{"compound": "F on O's site in amorphous InGaZnO4 of low density (4.75 g/cm³)", "system": "charge -1, as a fluoride ion, with two electrons trapped near it, with F bonded to Ga at 1.89 Å, In at 2.24 Å", "method": "DFT (r2SCAN)", "remark": "a learned potential made the glass", "highest harmonic frequency from a partial Hessian of the defect atoms only [cm^-1]": 427, "Bader partial charge on that fluorine [e]": -0.80}